DFT results

DFT-HSE06 run on AuZn₅ (P2₁/m, No. 11) finished: near-Fermi-level density of states (DOS, window half-width ≈ 0.4 eV) = 0.215 states/eV per atom
DFT-HSE06 run on HfZrMoZn (P4mm), Nb substituting for Zr, 1 in 8 finished: near-Fermi-level density of states (DOS, window half-width ≈ 0.4 eV) = 0.685 states/eV per atom
DFT-PBEsol run on O₂Sn₂Ti₅V (Amm2, No. 38) finished: near-Fermi-level density of states (DOS, window half-width ≈ 0.4 eV) = 0.762 states/eV per atom
MS-B86bl run on CCr₂ (R3̄m, No. 166), substitutional P on the C site (P_{C}), 14.3% P doping finished: near-Fermi-level density of states (DOS, window half-width ≈ 0.4 eV) = 0.883 states/eV per atom
BEEF-vdW run on AlCoTi₂ (I4/mmm, No. 139), neutral Ti-on-Co antisite (Ti_{Co}), cell size N_atoms = 32 finished: near-Fermi-level density of states (DOS, window half-width ≈ 0.4 eV) = 1.109 states/eV per atom, spin polarization ratio near the Fermi energy = 2.85 %, total spin magnetic moment of the cell = 3.452 Bohr magnetons, max. atomic spin moment ms = 0.721 Bohr magnetons
DFT-PBEsol run on C₅Mo₂Si₂Ti (R3m, No. 160), neutral Mo vacancy (V_{Mo}) (site 2 of 2), cell size N_atoms = 40 finished: near-Fermi-level density of states (DOS, window half-width ≈ 0.4 eV) = 0.334 states/eV per atom
SG4 run on AgAu₂Zn (P4/mmm, No. 123) finished: near-Fermi-level density of states (DOS, window half-width ≈ 0.4 eV) = 0.264 states/eV per atom
DFT-PBEsol run on BiLa₃Sn₄ (I4/mcm, No. 140), substitutional Ge on the Bi site (Ge_{Bi}), 1 out of 4 finished: near-Fermi-level density of states (DOS, window half-width ≈ 0.4 eV) = 0.576 states/eV per atom
DFT-PBEsol run on Ge₂Si₅Sn₇ (Imm2, No. 44), substitutional In on the Sn site (In_{Sn}) (site 6 of 7), 1 out of 14 (remark: doubtful: it relaxed to a cell whose proportions differ from the given one's by over 8%) finished: near-Fermi-level density of states (DOS, window half-width ≈ 0.4 eV) = 0.153 states/eV per atom
BLYP run on Mg3Pd4In2 (P-3m1) finished: near-Fermi-level density of states (DOS, window half-width ≈ 0.4 eV) = 0.360 states/eV per atom
DFT-r2SCAN run on ThSi2-type Si₂Y (I4₁/amd, No. 141), substitutional Pd on the Si site (Pd_{Si}), 1 out of 20 finished: near-Fermi-level density of states (DOS, window half-width ≈ 0.4 eV) = 0.396 states/eV per atom
DFT-r2SCAN run on Au₃Pd₄Ti (C2/m, No. 12) finished: near-Fermi-level density of states (DOS, window half-width ≈ 0.4 eV) = 0.489 states/eV per atom